At the HSE06 level, Ga on Zr's site in monoclinic ZrO2 (P21/c) (charge +1, spin 1, about C1 symmetry, nucleus: O with 3 Zr at 2.03 to 2.18 Å, 2.89 Å from the atom with the most spin) (remark: a lower, rearranged state exists) shows an isotropic ¹⁷O HFCC of -2.31 MHz, a ¹⁷O dipolar hyperfine coupling T (A∥ = a$_{iso}$ + 2T) of -2.39 MHz, a nuclear quadrupole coupling constant of ¹⁷O of -0.97 MHz, a η of 0.55, a Voronoi spin population of the atom of 0.025 electrons and a s-projected spin magnetization within the atom's PAW sphere of 0.001 electrons.

According to DD-PBE0 on HSE06 geometries, Sn on Hf's site next to W on Hf's site in monoclinic HfO2 (P21/c) (charge -1, spin 1/2, about C1 symmetry, nucleus: O with 1 W at 2.12 Å, 2 Hf at 2.14 to 2.21 Å and 1 Sn at 2.38 Å, 2.12 Å from the atom with the most spin) (remark: this charge is never the stable one; may be spin-contaminated) has an isotropic ¹⁷O HFCC of 51.7 MHz, a ¹⁷O dipolar hyperfine coupling T (A∥ = a$_{iso}$ + 2T) of 8.83 MHz, a nuclear quadrupole coupling constant of ¹⁷O of -1.63 MHz and a Voronoi spin population of the atom of -0.023 electrons.

According to r²SCAN on HSE06 geometries, a complex of a substitutional Mg impurity at the Al site and a substitutional Mg impurity at the Al site in α-Al$_2$O$_3$ (charge -1, spin 1/2, about C1 symmetry, nucleus: O with 4 Al at 1.87 to 2.02 Å, 2.51 Å from the atom with the most spin) (remark: in a test radical the isotropic part was over 25% off the all-electron value) has an isotropic ¹⁷O HFCC of -20.8 MHz and a ¹⁷O dipolar hyperfine coupling T (A∥ = a$_{iso}$ + 2T) of -23.0 MHz.

At the HSE06 level, Al on Zr's site next to Sc on Hf's site in HfZrO4 (Pc) (polar orthorhombic phase, Hf and Zr in alternate (001) planes, charge -1, spin 1/2, about C1 symmetry, nucleus: O with 1 Al at 1.98 Å, 1 Zr at 2.04 Å and 1 Hf at 2.13 Å, 2.5 Å from the atom with the most spin) (remark: this charge is never the stable one) shows an isotropic ¹⁷O HFCC of -15.2 MHz, a ¹⁷O dipolar hyperfine coupling T (A∥ = a$_{iso}$ + 2T) of -12.1 MHz, a nuclear quadrupole coupling constant of ¹⁷O of -1.43 MHz, a η of 0.66, a Voronoi spin population of the atom of 0.068 electrons and a s-projected spin magnetization within the atom's PAW sphere of 0.002 electrons.

At the DD-PBE0 on HSE06 geometries level, a complex of a substitutional Sc impurity at the Mg site and a substitutional Ga impurity at the Mg site in rock-salt MgO (charge +1, spin 1/2, about C2v symmetry, nucleus: O with 4 Mg at 2.02 to 2.14 Å and 1 Sc at 2.10 Å, 2.36 Å from the atom with the most spin, mean of 2 alike) (remark: this charge is never the stable one) shows an isotropic ¹⁷O HFCC of -130 MHz, a ¹⁷O dipolar hyperfine coupling T (A∥ = a$_{iso}$ + 2T) of -13.7 MHz, a nuclear quadrupole coupling constant of ¹⁷O of 0.36 MHz and a Voronoi spin population of the atom of 0.098 electrons.